HSE06 gives the (100) surface of Al3B2As5 in Imm2, No. 44 (3.7 Å film) a VBM depth below vacuum of 5.9 eV.
LDA gives monoclinic ZnAs2 (remark: doubtful: it includes the strain energy of another functional's geometry) an E_form of 0.0 eV per atom. Experiment gives it a formation enthalpy of -10 kcal/mol (298 K).
r²SCAN+D3(BJ) predicts that tellurium-site iodine (I_{Te}) (site 2 of 4) in hafnium titanium telluride HfTiTe4 in P-3m1, No. 164 (1 in 24) has a ΔE_sub of -0.4 eV.
LDA predicts that a (010) thin film of intermetallic MnIr5 (about 11 Å thick) has a magnetic moment per atom of 0.3 μB/atom.